First-principles data

SnSc2GeO7 in Cm
functional: PBEsol
remark: doubtful: the cell and its end members may not have kept one structure
energy of mixing from Sc2Ge2O7 and Sc2Sn2O7 in the C2/m structure: -2.587 meV/atom